Crystal & Space group & Functional & Mean electron effective mass [m_e] \\
\hline
tetragonal ZnHgS$_2$ & P$\bar{4}$m2 & PBEsol & 0.07 \\